First-principles data

HISS predicts that an interstitial hydrogen atom next to an oxygen interstitial in monoclinic hafnium dioxide (M_tot = 1 μ_B at q = +2, M_tot = 0 μ_B at q = +1, metastable state at q = +2) (remark: the pair isn't bound at some charges; one charge is only metastable; the host itself traps this carrier about as well; this method missed its lab check) has a double donor level (2+/1+) above Ev of 0.53 eV and a double donor level (2+/1+) below Ec of 6.05 eV.
r2SCAN predicts that a boron dopant on a silicon site next to a carbon dopant on a nitrogen site in sinoite (disilicon dinitride oxide) (ground-state configuration in each charge state) (remark: the pair may not be bound; its two charges lie on unlike sites or axes; not checked against measurements) has a double acceptor level (1-/2-) above Ev of 3.45 eV, a linear pressure coefficient of ε(-1/-2) − E_VBM of 26 meV/GPa and a ∂(E_CBM − ε(-1/-2))/∂P of 41 meV/GPa.
DD-r2SCAN gives a divacancy (V2) in cubic diamond (carbon) (net magnetization 1 μB (q = +1), 2 μB (q = 0)) (remark: the spin is unsure) a donor level (1+/0) above Ev of 0.88 eV and a donor level (1+/0) below Ec of 4.71 eV.
G₀W₀@r2SCAN + r2SCAN relaxation energies predicts that an interstitial tantalum atom in luzonite AlGa3As4 (alloy with an ordered atomic arrangement) (remark: a lower state may be missing; spin-orbit coupling matters here, and is left out; less sure for a partly filled d or f shell; a charge may not be stable; not converged with the cell's size; not checked against measurements) has an acceptor level (0/1-) above Ev of 1.74 eV.
HSE06 predicts that a nitrogen dopant on an oxygen site next to a silicon dopant on a lanthanum site in hexagonal lanthanum(III) oxide (P-3m1, trigonal) (ground-state configuration in each charge state) (remark: its two charges lie on unlike sites or axes; not checked against measurements) has a transition level (0/2-) above Ev of 4.79 eV, a linear pressure coefficient of ε(0/-2) − E_VBM of 31 meV/GPa and a ∂(E_CBM − ε(0/-2))/∂P of -26 meV/GPa.
HSE06 gives Mn on Ga's site next to Zn on Ga's site in wurtzite GaN (P63mc) (in its lowest form at each charge) (remark: not checked against measurements) an acceptor level (0/1-) above Ev of 1.35 eV, a linear pressure coefficient of ε(0/-1) − E_VBM of 14 meV/GPa and a ∂(E_CBM − ε(0/-1))/∂P of 24 meV/GPa.
r2SCAN with HSE06 band edges predicts that Rh on Zr's site in HfZrO4 (P-1) (an ordered alloy) (remark: less sure for a partly filled d or f shell; a charge may not be stable; an unsure finite-size correction; the carriers may be the host's own; the host's gap may be too narrow) has a transition level (3-/5-) above Ev of 5.17 eV and a transition level (3-/5-) below Ec of 0.21 eV.
DD-RSH-CAM gives a palladium dopant on a magnesium site in ZnMgO2 (Pmc21, orthorhombic) (alloy with an ordered atomic arrangement) (remark: less sure for a partly filled d or f shell; a charge may not be stable; the host's gap may be too wide) a triple donor level (3+/2+) above Ev of 1.01 eV, a triple donor level (3+/2+) below Ec of 4.73 eV, a double donor level (2+/1+) above Ev of 1.07 eV and a double donor level (2+/1+) below Ec of 4.66 eV.
DD-r2SCAN predicts that a titanium dopant on a gallium site in gallium(III) antimonide-I (ground-state configuration in each charge state) (remark: not checked against measurements) has an acceptor level (0/1-) above Ev of 0.47 eV, a linear pressure coefficient of ε(0/-1) − E_VBM of 5 meV/GPa and a ∂(E_CBM − ε(0/-1))/∂P of 140 meV/GPa.
r2SCAN gives a nitrogen dopant on an oxygen site next to a scandium vacancy in C-type scandium(III) oxide (ground-state configuration in each charge state) (remark: its two charges lie on unlike sites or axes; not checked against measurements) a transition level (4+/2+) above Ev of 0.24 eV, a linear pressure coefficient of ε(+4/+2) − E_VBM of -23 meV/GPa and a ∂(E_CBM − ε(+4/+2))/∂P of 31 meV/GPa.
HSE06 gives a potassium dopant on an aluminum site in CuAu-ordered AlGaAs2 (P-4m2, tetragonal) (alloy with an ordered atomic arrangement) a double acceptor level (1-/2-) above Ev of 0.98 eV and a double acceptor level (1-/2-) below Ec of 0.86 eV.
r2SCAN with HSE06 band edges predicts that an iridium dopant on an yttrium site in rhombohedral yttrium oxide fluoride (R-3m, rhombohedral) (remark: spin-orbit coupling matters here, and is left out; less sure for a partly filled d or f shell; a charge may not be stable; the host's gap may be too narrow) has a double donor level (2+/1+) above Ev of 2.34 eV, a double donor level (2+/1+) below Ec of 4.30 eV, a donor level (1+/0) above Ev of 2.54 eV and a donor level (1+/0) below Ec of 4.10 eV.